Calculations on W2MoTiSi5 (space group Cm) with r²SCAN yield a mean distance from the Ti site to its 10 nearest neighbours of 2.677 Å. With GGA-PBE, we obtain for TiNbTaSi6 (space group #3) a mean distance from the Ti site to its 10 nearest neighbours of 2.692 Å.